Sc$_3$Si$_2$ (space group P4/mbm); r2SCAN+rVV10 (remark: the magnetic order is undecided); net moment 0.12 μB per atom
InAsTe$_3$ (space group P2$_1$/m); DFT-HSE06; calculated least direct gap 0.48 eV
Zr$_2$MoN$_2$ (space group P4/nmm); DFT-r2SCAN; density 7.88 g/cm³; energy above competing phases 2 meV/atom; cohesive energy 6.88 eV/atom; states at Fermi level 0.22 per eV per atom
wurtzite BeTe, non-spin-polarized; r2SCAN+rVV10; volume 22.6 Å³ per atom
ZrNiIr (space group Imma), (010) surface, no spin; DFT-r2SCAN; surface energy 2.26 J/m²
Sm$_2$As$_4$O$_9$ (space group P-1), arsenic-site lead; the study of a defect in HSE06 (with r2SCAN's lattice and size correction) (remark: 4f levels left out); defect's acceptor level by HSE06, above the valence-band top 0.65 eV; defect's deepest level by HSE06, from the nearer band edge 0.65 eV
Na$_2$Ti$_3$O$_7$ (space group P2$_1$/m); DFT-HSE06; calculated band gap 4.81 eV [experimental value: optical gap 3.7 eV (pristine, undoped, UV-vis diffuse reflectance)]
Li$_5$Hg$_6$Ga (space group Cmmm); DFT-r2SCAN; net moment 0.00 μB per atom